Simulation summary

r2SCAN run on Ti2VB6 in P6/mmm finished: field gradient Vzz (Ti) = 1.40 ×10²¹ V/m², field gradient's asymmetry (Ti) = 0.00, quadrupole coupling size (Ti) = 8.35 MHz, highest NQR line (Ti) = 1.79 MHz, field gradient Vzz (V) = 2.75 ×10²¹ V/m², field gradient's asymmetry (V) = 0.00
r2SCAN run on orthorhombic Pt2NiMo in Pmmn finished: states at Fermi level with spin-orbit coupling = 0.87 per eV per atom